{"formula": "P-3m1 Sc2C(01-11) on C2/c Y2SiO5(10-1)", "xc": "r2SCAN+rVV10", "remark": "this method failed a lab check: work of separation", "work of separation [J/m²]": 1.58}
{"formula": "cuprite Cu₂O(111) on top of hexagonal K₃As(0001)", "xc": "r2SCAN+rVV10", "work of separation [J/m²]": 1.23, "shortest distance across [Å]": 2.44, "interface dipole [eV]": 3.27}
{"formula": "trigonal MgI₂(0001) on top of orthorhombic KCuO₂(110)", "xc": "r2SCAN+rVV10", "work of separation [J/m²]": 0.172, "shortest distance across [Å]": 3.36, "interface dipole [eV]": 0.360}
{"formula": "P-1 HfZrO4(101) [baddeleyite (-101)] on Pna21 BeSiN2(010)", "xc": "r2SCAN+rVV10", "work of separation [J/m²]": 2.33, "shortest distance across [Å]": 1.58, "interface dipole [eV]": -1.69}